Computed values

Compound & Space group & System & Functional & Mean in-plane stress, positive in tension [GPa] \\
\hline
Cd$_{5}$Ga$_{3}$ & Pmmm & +2% isotropic strain within the (010) plane & GGA-PBEsol & 1.625 \\